Within r2SCAN+rVV10, orthorhombic antipolar HfO$_2$ (space group No. 61, Pbca) containing aluminum on 6.25% and phosphorus on 6.25% of its cation sites (relaxed lattice parameters and positions (zero stress), one Hf$_{28}$Al$_2$P$_2$O$_{64}$ SQS, no configurational averaging) (remark: not checked against measurements) is found to have an energy relative to the monoclinic phase of 82.6 meV per formula unit.